Computed values

PBEsol on HSE06 geometries predicts that the V_N-Zn_Ga associate in alpha-GaN (charge +1, spin 1/2, about Cs symmetry, nucleus: Ga with 4 N at 1.93 to 2.00 Å, 5.28 Å from the atom with the most spin, mean of 2 alike) (remark: this charge is never the stable one) has a quadrupole coupling eQVzz/h of ⁶⁹Ga of 15.4 MHz and a net spin on the atom (in its Voronoi cell) of 0.004 electrons.

PBEsol on HSE06 geometries gives Ag_Ga in beta-Ga2O3 (C2/m) (charge -1, spin 1/2, on the Ga site with 6 O at a mean 2.00 Å, about C1 symmetry, nucleus: Ga with 4 O at 1.81 to 1.87 Å, 3.29 Å from the atom with the most spin) a quadrupole coupling eQVzz/h of ⁶⁹Ga of -17.9 MHz and a net spin on the atom (in its Voronoi cell) of 0.002 electrons.